With r2SCAN+rVV10, we obtain for monoclinic PuMnKTe3 (No. 11) an energy of formation of -1.15 eV per atom.
Calculations on monoclinic PbSe6Br2 (No. 12) with r2SCAN+rVV10 yield an energy of formation of -0.29 eV per atom.